Simulation summary

formula	system	theory	remark	EA [eV]
BSe	two-dimensional crystal	N12-SX	-	2.43
HfSSe	two-dimensional crystal, bilayer, parallel stacking, Se over S	PBE0@PBE	doubtful	4.32
CaMgSbI	two-dimensional crystal, bilayer, parallel stacking, I over Sb	r2SCAN+D3(BJ)	-	3.55
Sb2SSe2	two-dimensional crystal, bilayer, parallel stacking, Se over S	r2SCAN+D3(BJ)	-	4.84
Pb2Bi2S5	two-dimensional crystal, bilayer, 0° twist, S over deeper-lying S	TASK	-	4.62
Po2Bi2S	two-dimensional crystal, bilayer, parallel stacking, Po over Bi	r2SCAN+D4	-	4.32
PbAt2	two-dimensional crystal, bilayer, 0° twist, At over deeper-lying At	r2SCAN+rVV10	-	3.82
Ca2In2S5	two-dimensional crystal, bilayer, 0° twist, S over deeper-lying S	r2SCAN+D3(BJ)	-	4.72
GaTeSiAs	two-dimensional crystal, bilayer, parallel stacking, Te over Si	rev-vdW-DF2	doubtful	4.71
SnAt2	sheet, two layers, parallel, At over At	MGGAC	-	3.55
In2SeS	sheet, two layers, parallel, S over Se	HSE06@PBE	doubtful	4.11
SnGeTe2	sheet, two layers, parallel, Sn over Te	r2SCAN+rVV10	doubtful	4.81
Te2Se	sheet	HSE12s	doubtful	4.79
Te2As2S	two-dimensional crystal, bilayer, parallel stacking, Te over S	v2-sregTM	-	3.99
SiP	sheet, two layers, parallel, P over Si	r2SCAN+D3(BJ)	-	4.57
LaFI2	sheet, two layers, turned 180°, I over F	r2SCAN+D3(BJ)	-	3.69
ZrSeHI	sheet	DFT (LDA)	doubtful	2.77
GeSb2Se4	two-dimensional crystal	DFT-HSE06	doubtful	5.44
VSe2H	two-dimensional crystal, parallel bilayer, Se-on-Se stacking	DFT-r2SCAN	-	4.38
WSTe	two-dimensional crystal, two monolayers stacked with a 180° twist, sulfur above tungsten	r2SCAN+D3(BJ)	doubtful	3.06
Sc2Se3	two-dimensional crystal, bilayer, 0° twist, Se over deeper-lying Se	WC	-	4.95
SnHgSe2	two-dimensional crystal, two monolayers stacked with a 180° twist, selenium above tin	rVV10	doubtful	4.51
GaSe	two-dimensional crystal, bilayer, 0° twist, Se over deeper-lying Se	PBEsol+D3(BJ)	-	3.90
LuOBr	two-dimensional crystal, parallel bilayer, Br-on-Br stacking	DFT (LDA)	-	3.68
Mg2Ga2S5	two-dimensional crystal, parallel bilayer, S-on-S stacking	DFT (LDA)	-	4.40
CdBr2	two-dimensional crystal, 2L, θ = 180°, Br atop Br	PBEsol+D3	-	4.27
SrH2S2	two-dimensional crystal, bilayer, parallel stacking, H over S	HSE06+D3	-	1.10
GaAlSeS	two-dimensional crystal, bilayer, parallel stacking, Se over S	rVV10	doubtful	3.57
SiS2	two-dimensional crystal	HSE12s	-	4.80
Po3Bi2	two-dimensional crystal, parallel bilayer, Po-on-Po stacking	TM	-	4.38
GeP	sheet, two layers, parallel, P over Ge	HLE17	-	5.55
PbZnSeTe	two-dimensional crystal	vdW-DF3-opt1	doubtful	4.49